Simulation summary

Formula  Case  Theory  Remark  Energy of the equally strained crystal that it was cut from relative to the bulk monoclinic (P21/c) phase without strain [meV per cation]
isolated slab with 8 metal-atom layers built from bulk ferroelectric Pca21 ZrO$_2$ in the (101) orientation  polar axis along c, under +3% biaxial strain, clean surfaces  r²SCAN+rVV10  not checked against measurements  97.3
isolated slab with 6 metal-atom layers built from bulk ferroelectric Pca21 HfO$_2$ in the (001) orientation  polar direction c, strained +3% along both in-plane directions, no surface passivation, sides designated by the polarization of the bulk-truncated slab  r²SCAN+rVV10  not checked against measurements  130.3